Calculated properties

At the PBE+D3 level, a two-dimensional crystal of δ-gallium selenide in P63mc (3 layers) shows an electron affinity (EA) of 3.9 eV. Measurements on GaSe (phase not stated) find an electron affinity of 3.35 eV.
At the DFT (PBE) level, the orthorhombic indium gallium aluminum arsenide InGaAlAs3 (010) surface in Imm2 (6.2 Å film) shows an electron affinity (EA) of 4.6 eV.